Computed values

formula & space group & case & method & substitutional energy [eV] \\
\hline
half-Heusler TiPtGe & F-43m, #216 & substitutional vanadium on the Ti site, 1 of 8 replaced & DFT (LDA) & 1.90 \\